Compound  Space group  Theory  Result
Al2Fe8Si  R-3m, rhombohedral  DFT (r2SCAN)  calculated band gap 0.00 eV
Y5Ru2O12  C2/m  DFT (r2SCAN)  elongation of the equilibrium crystal habit 1.17; degree of flatness of the equilibrium particle shape 1.141; Wulff area ratio A_{hkl}/A_total for the dominant form 50 %; average surface energy of the equilibrium crystal shape 1.25 J m-2; E_f of a 5 nm nanoparticle -2.873 eV/atom; sphericity of the Wulff shape 0.88
BeGeN2(010)  Pna21, orthorhombic  HSE06, as a correction to r²SCAN+rVV10  ionization energy of the lowest-energy surface (HSE06) 6.88 eV; E_vac − EC (HSE06) 1.82 eV
LaAsO4  I41/a  hybrid DFT (HSE06)  calculated band gap 6.32 eV